r2SCANh gives La₃AlO₆ (space group Cmc2₁) a formation energy per atom of -3.7 eV per atom.
r²SCAN gives cubic ZnIn2S4 (space group Fd-3m) a formation energy per atom of -0.8 eV per atom.